## VMo (P4/mmm, no. 123), 3/3 superlattice
hybrid DFT (HSE06) results
calculated band gap: 0.00 eV

## Pd₃O₄ (Cmmm, no. 65)
DFT (PBEsol) results
calculated band gap: 0.00 eV

## YIrP (P6̄2m, no. 189)
DFT (PBEsol) results
density of states within about 0.2 eV of the Fermi level: 0.460 states/eV per atom
shear modulus (Hill average): 54.05 GPa
Young's modulus (Hill average): 147.2 GPa
elastic constant C11: 251.6 GPa
elastic constant C12: 155.8 GPa
elastic constant C13: 122.1 GPa

## Cd₄Hg₂S₄TeSe (P1, no. 1)
DFT (PBEsol) results
remark: doubtful: it relaxed to a cell whose proportions differ from the given one's by over 8%
transverse speed of sound in a polycrystal: 1.618 km/s
elastic Debye temperature: 181.2 K